Crystal; Space group; Case; Method; Remark; Surface energy per unit area [J m-2]
Ca3Al2Si2; Immm; (100) surface, 10.2 Å film; BLYP; doubtful: it includes the strain energy of another functional's geometry; 0.92
(010) Cs2BaSn2S4 surface; C2/m, no. 12; 6.2 Å thick film; HISS; doubtful: it includes the strain energy of another functional's geometry; 0.30
(10-10) Ba2NiF6 surface; P-3m1, no. 164; 9.9 Å thick film; SOGGA; doubtful: it includes the strain energy of another functional's geometry; 0.62
(100) Cd2OSe surface; Pnma, no. 62; 12.0 Å thick film; DFT-PBEsol; -; 0.45
(10-10) Co3Ni surface; P6_3/mmc, no. 194; 8.5 Å thick film; DFT-PBEsol; -; 2.67
(001) WRh3 surface; Pmmn, no. 59; 14.2 Å thick film; DFT-PBEsol; -; 2.80
Ag2BiSbSe4; Imma; (110) surface, 14.3 Å film; PET-MAD-S 1.6 (machine-learned potential); -; 0.26
(11-20) CsRbHCl surface; R3m, no. 160; 6.8 Å thick film; SevenNet-l3i5 (machine-learned potential); -; 0.22
CdGaNO; Pca21; (110) surface, 8.9 Å film; DFT-HSE06; -; 1.48
CaYSeS; R3m; (11-20) surface, 5.9 Å film; DFT-r2SCAN; -; 1.04
Ru3Co2Ni; P3m1; (11-20) surface, 6.6 Å film; DFT-r2SCAN; doubtful; 2.79
(001) Hf2Zr2C3 surface; P-1, no. 2; 11.2 Å thick film; MACE-MPA-0 (machine-learned potential); -; 1.79
NaLuSe2; R-3m; (11-20) surface, 10.0 Å film; DFT-r2SCAN; -; 0.83
(100) Sc2As surface; P4/nmm, no. 129; 11.8 Å thick film; DFT-HSE06; doubtful: it includes the strain energy of another functional's geometry; 1.21
IrCo5Al6; Cmmm; (010) surface, 18.2 Å film; DFT-r2SCAN; -; 2.42
(0001) magnesium boronitride surface; P6_3/m, no. 176; 8.9 Å thick film; DFT-HSE06; -; 0.71
(110) FePt4Zn surface; P4/mmm, no. 123; 7.7 Å thick film; MACE-MPA-0 (machine-learned potential); -; 1.88
(11-20) Ba2Pt6GaAs surface; R-3m, no. 166; 10.0 Å thick film; DFT-HSE06; doubtful: it includes the strain energy of another functional's geometry; 0.94
(010) Pd4Cu5 surface; Immm, no. 71; 8.0 Å thick film; DFT-HSE06; doubtful: it includes the strain energy of another functional's geometry; 1.66
(001) Rb2ZrCl2I4 surface; C2/m, no. 12; 19.2 Å thick film; DFT-PBEsol; -; 0.06
Ti4MoC4; I4/m; (100) surface, 6.8 Å film; DFT-r2SCAN; -; 2.62
(101) Ca5Pd4Au surface; P4/mmm, no. 123; 13.7 Å thick film; DFT-HSE06; doubtful: it includes the strain energy of another functional's geometry; 1.11
(11-20) YTaN2 surface; P6_3/mmc, no. 194; 4.7 Å thick film; DFT-HSE06; doubtful: it includes the strain energy of another functional's geometry; 2.39
(110) CrRu2Zn surface; P4/mmm, no. 123; 8.1 Å thick film; HISS; doubtful: it includes the strain energy of another functional's geometry; 3.19
(11-20) ordered Mg0.2Cd0.2Zn0.6Te surface; R3m, no. 160; 6.6 Å thick film; vdW-DF2; doubtful: it includes the strain energy of another functional's geometry; 0.29
ScGa; Cmcm; (100) surface, 15.8 Å film; DFT-PBEsol; -; 1.64
(11-20) Ti2CAs surface; R-3m, no. 166; 7.9 Å thick film; r²SCAN+SOC; doubtful: it includes the strain energy of another functional's geometry; 1.90
(100) ZrCoGe surface; P4/nmm, no. 129; 7.6 Å thick film; DFT-r2SCAN; -; 2.13
Ba2Sn3O8; C2/m; (110) surface, 11.4 Å film; DFT (LDA); doubtful: it includes the strain energy of another functional's geometry; 0.96
(010) Ni2SeTe2 surface; P-1, no. 2; 10.6 Å thick film; PET-OMat-S (machine-learned potential); -; 0.59
(110) RuPt3 surface; P4/mmm, no. 123; 5.8 Å thick film; DFT-HSE06; doubtful: it includes the strain energy of another functional's geometry; 2.39
MoMnGaC; P-3m1; (11-20) surface, 4.4 Å film; DFT-PBEsol; -; 2.45